First-principles data

Ta3W2Mo, (100)-oriented film, ~8 Å thick, indexed on the ordered crystal's axes by MS0 => density of states N(E) averaged over approximately E_F ± 0.2 eV 0.883 states/eV per atom
TiNb2V in F-43m, (110) face, 9.0 Å thick film by AM05 => density of states N(E) averaged over approximately E_F ± 0.2 eV 1.694 states/eV per atom, DOS spin polarization near E_F -4.72 %, highest spin moment of any atom 1.800 μB